Simulation summary

According to transition-state theory on r²SCAN+rVV10, the reaction [C3H6Cl2Si]H* + RuO4 → [C3H6Cl2Si]ORuO2(OH)* at a full inhibitor layer of trichloro(propyl)silane (bound by Si(nPr)Cl3 + H* → SiC3H7Cl2* + HCl; 2.6 per nm²) on amorphous Si3N4 with 4.3 NH2 and 4.3 NH per nm² (1.16 nm² cell, gas at 10 Pa) (remark: not checked against measurements; its edge-sharing tetrahedra may be unusually reactive; one patch of a glass that a learned potential made; the slab has a lower form; with estimated vibrations) has a log10(net TOF / s⁻¹) at 150 °C, without competing reactions of -7.2, a log10(net TOF / s⁻¹) at 250 °C, without competing reactions of -5.7 and a log10(net TOF / s⁻¹) at 350 °C, without competing reactions of -5.0.
At the transition-state theory on rev-vdW-DF2//r²SCAN+rVV10 level, the reaction Hf(NO3)4 → HfN4O12* (with its ring open) at a full inhibitor layer of acetylacetone (enol) (bound by Hacac → C5H7O2* + ½ H2; 2.5 per nm²), less one molecule per cell, on clean Ru(0001) (1.57 nm² cell, gas at 10 Pa) (remark: not checked against measurements; other bonds change too; with estimated vibrations) shows a log10(net TOF / s⁻¹) at 150 °C, without competing reactions of 4.1, a log10(net TOF / s⁻¹) at 250 °C, without competing reactions of 4.0 and a log10(net TOF / s⁻¹) at 350 °C, without competing reactions of 4.0.
According to transition-state theory on rev-vdW-DF2//r²SCAN+rVV10, the reaction O-H* + HfCp2Cl2 → O-Hf(C5H5)Cl2* + CpH (HfCp2Cl2 = dichlorobis(cyclopentadienyl)hafnium) at a full inhibitor layer of acetic acid (bound by AcOH + OH* → C2H3O2* + H2O; 3.4 per nm²) on OH-terminated amorphous SiO2 (4.1 OH nm⁻²) (1.45 nm² cell, gas at 10 Pa) (remark: not checked against measurements; a spectator ligand has slipped on or left its metal; one patch of a glass that a learned potential made; the slab has a lower form; with estimated vibrations) has a log10(net TOF / s⁻¹) at 150 °C, without competing reactions of -33.4, a log10(net TOF / s⁻¹) at 250 °C, without competing reactions of -27.7 and a log10(net TOF / s⁻¹) at 350 °C, without competing reactions of -23.7.
At the transition-state theory on rev-vdW-DF2//r²SCAN+rVV10 level, the reaction MoOCl4 → MoOCl3* + Cl* at a full inhibitor layer of butylphosphonic acid (bound by BuPO3H2 → PC4H10O3* + ½ H2; 5.9 per nm²), less one molecule per cell, on clean Mo(110) (1.54 nm² cell, gas at 10 Pa) (remark: not checked against measurements; a product has no bond to the surface, and might desorb; each molecule is taken to wait as the bound ion; from a constrained structure, not a true saddle; the adsorbed precursor is ionized, so this holds only at about one per cell; the inhibitors move aside, over an unknown barrier; the product can fall back, so it assumes a further step that takes 1 s; the reference layer relaxed to a lower form; the top may be a constrained point on the way into the layer; with estimated vibrations) shows a log10(net TOF / s⁻¹) at 250 °C, without competing reactions of -6.0, a log10(net TOF / s⁻¹) at 400 °C, without competing reactions of -4.5 and a log10(net TOF / s⁻¹) at 550 °C, without competing reactions of -4.1.